Calculated properties

r²SCAN run on CrIr4 (space group I4/m), (001) surface, 7.5 Å film finished: mean distance to the nearest neighbour = 2.609 Å, distance between the film's outermost nuclei = 5.866 Å, shortest distance between two atoms = 2.574 Å
r²SCAN run on ScPd2Cu (space group #123), Co on the Cu site (Co_Cu), 1 in every 8 substituted finished: lattice constant a = 3.988 Å, lattice constant c = 3.741 Å, mean distance from the doped site to its 12 nearest neighbours = 2.742 Å, change in volume per atom = -0.439 %
HSEsol run on BeZn3Se4 (space group #121) finished: calculated smallest direct gap = 2.788 eV
HSE06 run on AgCuAl2Se4(100) surface (space group #121), 8.4 Å thick finished: surface energy = 0.92 J/m2